According to r²SCAN+SOC, the (100) surface of CaPt2AlSi (P4/nmm) (12.4 Å film) has a density of states within about 0.2 eV of the Fermi level of 0.456 states/eV per atom.

At the HSE06 hybrid DFT level, a Te-on-S substitution (Te_S) (site 5 of 5) in MgS5Se3Zn7 (P3m1) (site fraction 1/15) (remark: doubtful: it includes the strain energy of another functional's geometry) shows a substitution energy of 0.9 eV.

According to rMGGAC, GeSnV6 (Pm-3) has a density of states within about 0.4 eV of the Fermi level of 1.242 states/eV per atom.

At the r2SCAN meta-GGA level, a Sc-on-Pt substitution (Sc_Pt) (next to 12 Pt) in CuPt7 (Fm-3m) (site fraction 1/28) shows a substitution energy of -3.9 eV.

According to r2SCAN meta-GGA, neutral antisite Ta on the Si sublattice (Ta_Si) in C4Nb2SiTa (P3m1) (32-atom supercell) has a mean outward shift of the defect site's first shell of neighbours of 0.109 Å and a largest shift of a host atom of 0.190 Å.

According to r2SCAN meta-GGA, a (100)-oriented CuGe2PtSr surface (I-4m2) (10.7 Å slab) has a mean distance to the nearest neighbour of 2.598 Å, a distance between the film's outermost nuclei of 9.043 Å and a shortest distance between two atoms of 2.430 Å.

At the r2SCAN meta-GGA level, a (100)-oriented Br2Cl4Cs2Ir surface (I4/mmm) (7.4 Å slab) shows a surface energy of 0.1 J/m2.

According to DFT (PBEsol), a (001)-oriented FeB-type GeZr surface (10.7 Å slab) has a work function of 3.8 eV.

At the MACE-MPA-0 (machine-learned potential) level, Al2CuPt3Ru (I4mm) shows an energy of mixing from RuCu4Al2 and RuPt4Al2 in the I4mm structure of -108.7 meV/atom.

According to DFT (PBEsol), InGa3AsSb3 (Cm) has a lowest optical phonon at the zone centre (negative if imaginary) of 35.57 cm⁻¹.

According to DFT (PBEsol), a (11-20)-oriented Li4N2Zn surface (R-3m) (9.0 Å slab) has an ionization potential of 3.9 eV.

According to SOGGA, a neutral Au vacancy (V_Au) (next to 4 Ag and 8 Au) in AgAu2 (I41/amd) (Ag-rich limit, 24-atom supercell) (remark: doubtful: it includes the strain energy of another functional's geometry) has a formation energy of 1.1 eV.

At the r²SCAN+rVV10 level, the (110) surface of RuCoNi (I4mm) (10.8 Å film) shows a density of states within about 0.2 eV of the Fermi level of 0.950 states/eV per atom, a spin polarisation near the Fermi level of -17.48 % and a largest spin moment on one atom of 2.107 μB.

According to rVV10, an As-on-Se substitution (As_Se) (site 6 of 6) in Mo2Se6Ti (P3m1) (site fraction 1/24) has a substitution energy of 1.3 eV.

According to r²SCAN+SOC, the (100) surface of BaMgAu2Ga (I-4m2) (4.4 Å film) (remark: doubtful) has a density of states within about 0.2 eV of the Fermi level of 0.464 states/eV per atom.

According to WC, Al2Co2Ti (I4/mmm) (remark: doubtful: the average over energy may be far from the value at the Fermi level itself, and can even change the other way) has a density of states within about 0.4 eV of the Fermi level of 0.929 states/eV per atom and a spin polarisation near the Fermi level of -29.00 %.

At the WC level, Li substituting for Pd (site 3 of 6) in CoPd (P3m1) (16.7% Li) shows a density of states within about 0.4 eV of the Fermi level of 0.952 states/eV per atom, a spin polarisation near the Fermi level of -54.10 %, a net spin moment of the cell of 11.58 μB and a largest spin moment on one atom of 1.841 μB.

According to HSE06 hybrid DFT, a S-on-Se substitution (S_Se) in Ag2BeSe4Si (I-4) (site fraction 1/16) has a lattice constant a of 5.892 Å, a lattice constant c of 10.24 Å, a mean distance from the doped site to its 4 nearest neighbours of 2.366 Å and a change in volume per atom of -0.961 %.

According to r2SCAN meta-GGA, the (110) surface of Ti4Ta2C5 (C2/m) (4.4 Å film) has a density of states within about 0.2 eV of the Fermi level of 0.569 states/eV per atom.

According to vdW-DF2, Pd2RhV2 (I4/mmm) has a density of states within about 0.2 eV of the Fermi level of 0.776 states/eV per atom.

According to PET-OMat-S (machine-learned potential), neutral antisite Sc on the Hf sublattice (Sc_Hf) in Co4HfSc3 (Pmmm) (32-site supercell, all Δμ = 0 relative to the elemental phases) has a formation energy of 0.2 eV.

According to HSE06+D3(BJ), a neutral Hg interstitial in Ca2HgBr6 (C2/m) (27-atom cell) (remark: doubtful) has a calculated widest gap near the Fermi level of 1.816 eV.

At the r2SCAN meta-GGA level, a (100)-oriented BeCd3S4 surface (I-42m) (11.2 Å slab) shows an ionization potential of 6.4 eV.

At the DFT (PBEsol) level, Cr8N (P42/mnm) shows a bulk modulus of 283 GPa.